monoclinic Cu₂Ga₂TeS₃ (C2, monoclinic) / an optimally tuned hybrid (PBE-based, with a spin-orbit correction) / calculated Eg,dir − Eg,fund (OT hybrid functional) 0.00 eV
trigonal Ag₃PO₄ (P-3m1, trigonal) / an optimally tuned hybrid (PBE-based, with a spin-orbit correction) / calculated Eg,dir − Eg,fund (OT hybrid functional) 0.75 eV
orthorhombic MgGeN₂ / an optimally tuned hybrid (PBE-based, with a spin-orbit correction) / calculated Eg,dir − Eg,fund (OT hybrid functional) 0.00 eV
orthorhombic KLi₂As (Pmmn, orthorhombic) / an optimally tuned hybrid (PBE-based, with a spin-orbit correction) / calculated Eg,dir − Eg,fund (OT hybrid functional) 0.00 eV
monoclinic As₄S₄ (C2/c, monoclinic) / an optimally tuned hybrid (PBE-based, with a spin-orbit correction) / calculated Eg,dir − Eg,fund (OT hybrid functional) 0.16 eV
chalcopyrite CuBSe₂ (I-42d, tetragonal) / an optimally tuned hybrid (PBE-based, with a spin-orbit correction) / calculated Eg,dir − Eg,fund (OT hybrid functional) 0.00 eV
orthorhombic Sc₂TiO₅ (Cmc2₁, orthorhombic) / an optimally tuned hybrid (PBE-based) / calculated Eg,dir − Eg,fund (OT hybrid functional) 0.04 eV / tuned short-range exact-exchange admixture 25.0 % / ⟨r²⟩ − ⟨r⟩² of the Wannier function used for tuning 1.09 Å²